First-principles data

When NaCuSe [Pnma] is calculated with r2SCAN meta-GGA, the density is 3.69 g/cm³, the energy above competing phases is 49 meV/atom and the cohesive energy is 3.21 eV/atom.
We ran r²SCAN+U+rVV10 on Ag2CuO4 [I41/a] and found that its density is 7.10 g/cm³ and its energy above competing phases is 78 meV/atom.
When barium ruthenate (BaRuO3) [#150] is calculated with r2SCAN meta-GGA, the density is 6.49 g/cm³, the energy above competing phases is 20 meV/atom and the cohesive energy is 5.40 eV/atom.
We ran r²SCAN+U+rVV10 on Cu3O4 [#12] and found that its density is 5.92 g/cm³ and its states at Fermi level is 0.161 per eV per atom.
We ran r2SCAN meta-GGA on RbBaB3O6 [#182] and found that its density is 3.74 g/cm³ and its cohesive energy is 6.19 eV/atom.
When Nb3IrB4 [Pmmm] is calculated with DFT-LDA, the density is 10.07 g/cm³, the energy above competing phases is 57 meV/atom and the states at Fermi level is 0.50 per eV per atom.
We ran r²SCAN+rVV10 on Sr2ScGaSiO3 [#129] and found that its density is 4.55 g/cm³, its cohesive energy is 5.54 eV/atom and its states at Fermi level is 0.058 per eV per atom.
When MnTa3S6 [P6322] is calculated with r²SCAN+rVV10, the density is 7.29 g/cm³, the energy above competing phases is -34 meV/atom, the cohesive energy is 5.99 eV/atom and the states at Fermi level is 0.27 per eV per atom.
We ran r2SCAN meta-GGA on Zr3O [#148] and found that its density is 6.67 g/cm³, its energy above competing phases is 23 meV/atom, its cohesive energy is 6.48 eV/atom and its states at Fermi level is 0.30 per eV per atom.
We ran r2SCAN meta-GGA on Sc2Se [P4/nmm] and found that its density is 4.22 g/cm³, its energy above competing phases is 39 meV/atom, its cohesive energy is 4.71 eV/atom and its states at Fermi level is 0.82 per eV per atom.
When CoV2O4 (Fd-3m) is measured, the density is 5.02 g/cm³ (spinel, X-ray density). When spinel CoV2O4 is calculated with r2SCAN meta-GGA, the density is 5.14 g/cm³, the energy above competing phases is 14 meV/atom, the cohesive energy is 5.89 eV/atom and the states at Fermi level is 0.57 per eV per atom.
We ran r²SCAN+U on CdAlO2 [#166] and found that its density is 6.05 g/cm³, its energy above competing phases is 208 meV/atom and its states at Fermi level is 0.44 per eV per atom.
When LiTa2B6 [#191] is calculated with r2SCAN meta-GGA, the density is 9.06 g/cm³, the energy above competing phases is -37 meV/atom, the cohesive energy is 6.72 eV/atom and the states at Fermi level is 0.18 per eV per atom.
When RaWS4 [#125] is calculated with r2SCAN meta-GGA, the density is 4.44 g/cm³, the energy above competing phases is 55 meV/atom and the cohesive energy is 4.75 eV/atom.
We ran r2SCAN meta-GGA on MgTi2B6 [#12] and found that its density is 3.88 g/cm³, its energy above competing phases is 26 meV/atom, its cohesive energy is 6.12 eV/atom and its states at Fermi level is 0.16 per eV per atom.
Measurements on K2MoO4 (C2/m) find a density of 3.105 g/cm³ (monoclinic, X-ray powder diffraction). When potassium molybdate(VI) (K2MoO4) [#12] is calculated with r²SCAN+rVV10, the density is 3.21 g/cm³, the energy above competing phases is -126 meV/atom and the cohesive energy is 5.05 eV/atom.
We ran r2SCAN meta-GGA on ScGaB [#187] and found that its density is 4.61 g/cm³, its cohesive energy is 4.91 eV/atom and its states at Fermi level is 0.613 per eV per atom.
When Fe8AuAl [Pmma] is calculated with r2SCAN meta-GGA, the density is 8.91 g/cm³, the energy above competing phases is 23 meV/atom, the cohesive energy is 4.50 eV/atom and the states at Fermi level is 0.58 per eV per atom.
When Ca3Ga2P4 (C2/c) is measured, the density is 3.174 g/cm³ (monoclinic, single crystal, 200 K, X-ray density). We ran r2SCAN meta-GGA on Ca3Ga2P4 [#15] and found that its density is 3.18 g/cm³, its energy above competing phases is -2 meV/atom and its cohesive energy is 3.89 eV/atom.
When ZnAl [#194] is calculated with r2SCAN meta-GGA, the density is 5.06 g/cm³, the energy above competing phases is 21 meV/atom, the cohesive energy is 2.51 eV/atom and the states at Fermi level is 0.31 per eV per atom.
We ran HSE06 hybrid DFT on Pd7Se [#225] and found that its density is 11.22 g/cm³ and its energy above competing phases is 142 meV/atom.
We ran r2SCAN meta-GGA on CsPdPtGe2 [#119] and found that its density is 7.44 g/cm³, its energy above competing phases is 22 meV/atom, its cohesive energy is 4.09 eV/atom and its states at Fermi level is 0.46 per eV per atom.
We ran r2SCAN meta-GGA on ZrTa2C3 [#15] and found that its density is 11.60 g/cm³, its energy above competing phases is 0 meV/atom, its cohesive energy is 8.23 eV/atom and its states at Fermi level is 0.26 per eV per atom.
We ran r²SCAN+rVV10 on Li2Mg2Hg3Al2S9 [#1] and found that its density is 4.22 g/cm³ and its cohesive energy is 3.52 eV/atom.
When ErNiSn [#186] is calculated with r2SCAN meta-GGA, the density is 9.51 g/cm³, the energy above competing phases is 47 meV/atom and the states at Fermi level is 0.87 per eV per atom.
We ran r2SCAN meta-GGA on Li3CaLuSiN4 [#11] and found that its density is 4.94 g/cm³, its energy above competing phases is 21 meV/atom and its cohesive energy is 4.74 eV/atom.
When Mg9V2O12 [#12] is calculated with r²SCAN+U, the density is 3.85 g/cm³ and the energy above competing phases is 40 meV/atom.
We ran r²SCAN+rVV10 on CsScTe3 [#63] and found that its density is 4.97 g/cm³, its energy above competing phases is 157 meV/atom, its cohesive energy is 3.55 eV/atom and its states at Fermi level is 0.63 per eV per atom.
We ran DFT (PBEsol) on Hf2CuGe2PS [#129] and found that its density is 9.42 g/cm³, its energy above competing phases is 5 meV/atom and its states at Fermi level is 0.17 per eV per atom.
When LiNi12In28 [#221] is calculated with r2SCAN meta-GGA, the density is 8.34 g/cm³, the energy above competing phases is 25 meV/atom, the cohesive energy is 3.21 eV/atom and the states at Fermi level is 0.22 per eV per atom.
When ZnMoN2 [#186] is calculated with r2SCAN meta-GGA, the density is 7.49 g/cm³, the energy above competing phases is 8 meV/atom and the cohesive energy is 4.60 eV/atom.
We ran r2SCAN meta-GGA on Rb2Y3BO4N2 [#166] and found that its density is 4.65 g/cm³ and its energy above competing phases is 35 meV/atom.